DFT results

SCAN gives Cu2ZnSnSe4 [I-42m] a calculated widest gap near the Fermi level of 0.516 eV and a calculated gap between filled and empty levels of 0.000 eV. Measurements on Cu2ZnSnSe4 (kesterite) find a band gap of 1.0 eV (direct).
AM05 gives a (11-20) film of HfZr (about 10 Å thick, with Li for the outermost Hf) a work function of 2.59 eV.
SevenNet-l3i5 (machine-learned potential) gives monoclinic SnBaO2 [P2_1/c] a lowest optical phonon at the zone centre (negative if imaginary) of 33.34 cm⁻¹.
PET-OMat-S (machine-learned potential) predicts that the (110) facet of beta-Ni4Mo (4.1 Å thick film) has a surface energy of 2.56 J/m2.